Simulation summary

Task: estimate the transition-state theory on HSE06-D3(BJ)//r2SCAN+rVV10 result for the reaction benzotriazole → C6H4N3* + H* (by N-H scission, opening one of the surface's Si-O bonds) on methylated amorphous SiO<sub>2</sub> as a model for SiOCH, with 2.8 Si–CH<sub>3</sub> nm⁻² and 1.4 OH nm⁻² (cell footprint 1.45 nm², gas pressure set to 10 Pa) (remark: r2SCAN+rVV10 missed its lab check on sticking probabilities; one patch of a glass that a learned potential made; the slab may have a lower form; with estimated vibrations).
Answer: log10 of the rate constant of the reaction from the adsorbed state in s⁻¹ (250 °C) -6.8

Q: What does transition-state theory on rev-vdW-DF2//r2SCAN+rVV10 give for the reaction benzotriazole → C6H4N3* + H* (by N-H scission, opening one of the surface's Si-N bonds) on amorphous Si3N4 with 4.3 NH2 and 4.3 NH per nm² (1.16 nm² cell, gas at 10 Pa) (remark: this method missed its lab check on sticking probabilities; its edge-sharing tetrahedra may be unusually reactive; one patch of a glass that a learned potential made; the slab has a lower form; with estimated vibrations)?
A: The log10 of the rate constant of the reaction from the adsorbed state in s⁻¹ (250 °C) is 9.0.

Q: What does transition-state theory on HSE06-D3(BJ)//r2SCAN+rVV10 give for the reaction [C6H5N]H* + Hf(OtBu)4 → [C6H5N]Hf(OtBu)3* + tBuOH (Hf(OtBu)4 = tetrakis(tert-butoxo)hafnium) at a full inhibitor layer of aniline (bound by aniline + OH* → C6H6N* + H2O; 4.2 per nm²) on amorphous HfO2 with 6.7 OH per nm² (1.19 nm² cell, gas at 10 Pa) (remark: not checked against measurements; crowded by its periodic images; from a constrained structure, not a true saddle; one patch of a glass that a learned potential made; the products lie above the transition state; with estimated vibrations)?
A: The log10 of the rate constant of the reaction from the adsorbed state in s⁻¹ (250 °C) is -21.0.

Q: What does transition-state theory on HSE06-D3(BJ)//r2SCAN+rVV10 give for the reaction Mo(CO)6 → Mo(CO)5* + CO at a full inhibitor layer of acetylacetone (enol) (bound by Hacac + OH* → C5H7O2* + H2O; 3.6 per nm²), less one molecule per cell, on amorphous Al2O3 with 7.2 OH per nm² (1.11 nm² cell, gas at 10 Pa) (remark: not checked against measurements; one patch of a glass that a learned potential made; the slab has a lower form; with estimated vibrations)?
A: The log10 of the rate constant of the reaction from the adsorbed state in s⁻¹ (250 °C) is -4.1.